DFT results

formula	symmetry	theory	result
KBiP₂Se₆	P2₁	r2SCAN, static, by perturbation theory	powder-averaged static SHG coefficient 36.37 pm/V; maximum static SHG coefficient for parallel polarizations 81.25 pm/V
platinum zirconium selenide (Pt₂ZrSe₄)	I4₁/a	r2SCAN+rVV10	ΔH_f -0.82 eV/atom